thermal ALD of TiSi on Si-terminated TiSi(210) (axes b < c < a) from Ti(CH3)2Cp2, then Si3H8, doses: 10 Pa for 2 s then 100 Pa for 10 s, with 5 s purges
functional: a mean-field microkinetic model on optB88-vdW//rev-vdW-DF2 (worse than guessing on published processes)
remark: this model missed its lab check; growth from the precursor alone may be false; the model has no sink for the precursor's carbon, so any that stays limits growth; no growth of TiSi, with solid C favoured; that may be false, as this functional puts deposition too far uphill
net growth per cycle of silicon at a deposition temperature of 300 °C: 0.00 atoms/nm²
net growth per cycle of titanium at a deposition temperature of 300 °C: 0.00 atoms/nm²
net growth per cycle of silicon at a deposition temperature of 400 °C: 0.018 atoms/nm²
net growth per cycle of titanium at a deposition temperature of 400 °C: 0.0092 atoms/nm²